DFT results

GGA-PBE predicts that Li2NbOsO6 (R3) has a computed band-gap energy of 0.00 eV.
r2SCAN meta-GGA gives NbW5IrPt (No. 25) a near-Fermi-level density of states (DOS, window half-width ≈ 0.2 eV) of 0.947 states/eV per atom.
vdW-DF-cx gives Ag6Cr2O8BrCl (No. 99) a computed band-gap energy of 0.74 eV.
GGA-PBEsol gives V4Co4N (No. 44) (-2% uniaxial strain along [010]) a maximum first-shell N–neighbour separation r_max of 1.935 Å and an average transverse strain of 0.881 %.